Simulation summary

formula & space group & case & experiment & method & remark & result \\
\hline
Sr$_2$CdO$_3$ & P$\bar{3}$m1, no. 164 & - & - & HSE06 & - & theoretical bandgap energy 3.6 eV \\
ordered WSi$_{0.25}$Ge$_{1.75}$ & Imm2, no. 44 & - & - & r2SCAN+SOC & - & DOS near E$_F$ (about ±0.4 eV) 0.211 states/eV per atom; alloy formation enthalpy from the I4/mmm parent compounds WSi$_2$ and WGe$_2$ 10.73 meV atom⁻¹ \\
K$_2$ScBiTe$_4$ & P2/m, no. 10 & - & - & PBEsol & - & B$_0$ 30 GPa \\
HfSe$_2$ & R$\bar{3}$m, no. 166 & on the lattice of TiSe2 & - & HSE06 & - & DOS near E$_F$ (about ±0.2 eV) 0.050 states/eV per atom \\
Li2CdSiS2Te2 & Fmm2 & - & - & PBEsol & doubtful & hole effective mass m$_h$* harmonically averaged over directions 0.594 m_e \\
Sc$_3$Zn$_2$Ga & P$\bar{3}$m1, no. 164 & - & - & PBEsol & - & wavenumber of the lowest-lying optical phonon at the Brillouin zone centre (negative if imaginary) 100.7 1/cm; basal-plane ρ$_e$-ph at 300 K 29.42 μΩ-cm; 300 K lattice-scattering resistivity along c 30.74 μΩ-cm; electron-phonon coupling parameter 0.253; mean free path l$_e$ of conduction electrons at 300 K 4.999 nm \\
AuSn2Sb & R-3m & +1% biaxial strain in the (0001) plane & - & PET-OMAD-S (machine-learned potential) & without LO-TO splitting & highest-frequency Γ mode without LO–TO splitting 120 1/cm \\
TaCoGe & P4/nmm, no. 129 & - & - & PBEsol & - & DOS near E$_F$ (about ±0.2 eV) 0.425 states/eV per atom \\
KSrHgSb & F$\bar{4}$3m, no. 216 & - & - & PBEsol & doubtful & CBM effective mass 0.19 m_e \\
AlFeB$_2$O$_6$ & R$\bar{3}$, no. 148 & - & - & HISS & not the ground state & Debye temperature from elastic wave velocities 940.6 K \\
Mg$_2$CdO$_3$ & Immm, no. 71 & - & - & SevenNet-0 (machine-learned potential) & - & atomic volume 11 A^3/atom \\
MgHg$_2$Zn$_3$Te$_6$ & P3m1, no. 156 & -2.4% uniaxial strain along [0001] & - & PBEsol & - & E$_{strain}$ 3.824 meV atom⁻¹; uniaxial stress (tension positive) -1.631 GPa \\
RuLaBa$_2$O$_6$ & P$\bar{1}$ & +0.5% equibiaxial strain in (100) & - & HSE06 & not the ground state & first-shell Ba bond distance (max.) 3.311 Å; out-of-plane strain ε$_⊥$ for the (100) orientation -0.529 % \\
CsK$_2$RbAu$_2$P$_2$ & Pm, no. 6 & - & - & PBEsol & without LO-TO splitting & highest-frequency Γ mode without LO–TO splitting 312 1/cm \\
Ga$_2$AlAs$_3$ & P3m1, no. 156 & - & - & PET-OMat-S (machine-learned potential) & without LO-TO splitting & highest-frequency Γ mode without LO–TO splitting 362 1/cm \\
PtClBr$_3$ & Cc, no. 9 & - & - & PBEsol & doubtful: it includes the strain energy of another functional's geometry & heat of formation -0.5 eV/atom \\
Sn3TeSe8 & R-3m & +0.75% shear strain between [11-20] and [0001] & - & rVV10 & without LO-TO splitting & highest-frequency Γ mode without LO–TO splitting 222 1/cm \\
WAl$_2$ & Cmcm, no. 63 & at 6 GPa & - & MN12-L & - & theoretical bandgap energy 0.0 eV \\
Ta$_6$AgAu$_3$ & Amm2, no. 38 & - & - & SOGGA & - & atomic volume 17 A^3/atom \\
HgCd$_5$Se$_2$Te$_4$ & P3m1, no. 156 & - & - & r2SCAN & - & heat of formation -0.6 eV/atom \\
LiScAuTl & F$\bar{4}$3m, no. 216 & - & - & LDA & - & atomic volume 17 A^3/atom \\
TaSn3S5Te2Se & Pm & - & - & LDA & doubtful: it includes the strain energy of another functional's geometry & alloy formation enthalpy from the Pm parent compounds TaSn$_3$S$_5$Se$_3$ and TaSn$_3$S$_5$Te$_3$ 5.601 meV atom⁻¹ \\
ZrO2 & P42/nmc & +1% uniaxial strain along [001] & unstrained ZrO2 (tetragonal, P42/nmc): band gap 5.8 eV & HSE06 & - & theoretical bandgap energy 5.8 eV \\
AgCu5 & R32 & - & - & LDA & doubtful: it includes the strain energy of another functional's geometry & heat of formation 0.1 eV/atom \\
BaCuGe2 & R-3m & on the lattice of BaPdGe2 & - & MGGAC & - & mean Fermi velocity ⟨v$_F$⟩ 5.556 10⁵ m/s \\
CdGa & P$\bar{6}$m2, no. 187 & on the lattice of MgGa & - & HSE06 & - & theoretical bandgap energy 0.0 eV \\
V$_5$Fe & Cmmm, no. 65 & - & - & HSE06 & - & wavenumber of the lowest-lying optical phonon at the Brillouin zone centre (negative if imaginary) 217.8 1/cm \\
BaZrN$_2$ & P4/nmm, no. 129 & - & - & r2SCAN & - & arithmetic mean of the Voigt and Reuss shear moduli 42.27 GPa; aggregate Young's modulus Y (VRH) 112.2 GPa; C11 161.1 GPa; C12 119.0 GPa; C13 73.32 GPa \\
ordered Mg$_{0.5}$Cd$_{0.5}$S & P3m1, no. 156 & -1% uniaxial strain along [1-100] & - & BEEF-vdW & - & E$_{strain}$ 0.446 meV atom⁻¹; uniaxial stress (tension positive) -0.500 GPa \\
CuIn4AlS8 & P-42m & on the lattice of CuIn4AlSe8 & - & PBEsol+D3(BJ) & - & theoretical bandgap energy 0.3 eV \\
NaNbF$_6$ & Fm$\bar{3}$m, no. 225 & on the lattice of InNbF6 & - & N12 & without LO-TO splitting & highest-frequency Γ mode without LO–TO splitting 636 1/cm \\
Rh$_3$Pt & I4/mmm, no. 139 & - & - & HISS & - & DOS near E$_F$ (about ±0.2 eV) 0.909 states/eV per atom; mean Fermi velocity ⟨v$_F$⟩ 5.626 10⁵ m/s \\